Simulation summary

At the r²SCAN level, ilmenite-type NaNbO3 in R-3 shows a net magnetization of 0.00 μB/atom.